First-principles data

Ta3Nb3C2N4 in Pmm2, 1 + 1 superlattice by LDA → atomic volume 11 Å3/atom
orthorhombic SnPbGeSi in Pmm2, no. 25, 3 + 3 superlattice by SCAN (remark: doubtful: it includes the strain energy of another functional's geometry) → ΔE_f 0.2 eV/atom
hexagonal HfTiN2 in P-6m2, no. 187 by SCAN (remark: doubtful: it includes the strain energy of another functional's geometry) → ΔE_f -1.9 eV/atom
tetragonal MgCdO2 in P-4m2, no. 115 by PBEsol → mass per unit volume 5.027 g/cm^3, average nearest-neighbour interatomic distance 2.038 Å, cell parameter a 3.383 Å, c 4.870 Å, Mg–neighbour distance averaged over the 4 closest atoms 1.986 Å
tetragonal Sr2MgZnF8 in P4/mmm, no. 123, 1 + 1 superlattice by PBEsol (remark: doubtful) → directional harmonic mean hole mass ⟨1/m_h*⟩⁻¹ 1.977 m_0
tantalum disulphide, atomically thin sheet, two layers, parallel, S over a deeper S by LDA → density of states N(E) averaged over approximately E_F ± 0.2 eV 0.494 states/eV per atom
chromium diselenide, atomically thin sheet, two layers, parallel, Se over a deeper Se by LDA → calculated bandgap 0.0 eV
SbBiSeTe2, atomically thin sheet, two layers, parallel, Te over Se by r²SCAN+rVV10 (remark: doubtful) → electron affinity 4.4 eV
cobalt(IV) oxide, atomically thin sheet, two layers, turned 180°, O over O by LDA+U → maximum site-projected spin moment 1.077 Bohr magnetons
CdSc2Se4, atomically thin sheet, two layers, turned 180°, Se over Sc by PBE+D3(BJ) → cell parameter a 4.156 Å, average nearest-neighbour interatomic distance 2.554 Å, thickness t measured between outermost atomic centres 22.84 Å, interlayer separation d (center to center) 12.96 Å
CuAu-ordered GaInP2 by PBE → directional harmonic mean hole mass ⟨1/m_h*⟩⁻¹ 0.145 m_0
tetragonal CsSnBr2Cl in P4/mmm, no. 123 by PET-OMat-S (machine-learned potential) → ΔE_f -1.5 eV/atom
C, sheet, two layers, parallel, C over C by rev-vdW-DF2 → bilayer binding energy 0.265 J/m^2
GeSb2Se4, atomically thin sheet by HSEsol → calculated bandgap 0.4 eV
monoclinic SnMgGe2N4 in Cm, no. 8 by PBEsol → effective mass of electrons 0.56 m_0
orthorhombic SiGeS4 in Pbcm, no. 57, 2 + 2 superlattice by r²SCAN+D3(BJ) → Ge–neighbour distance averaged over the 4 closest atoms 2.216 Å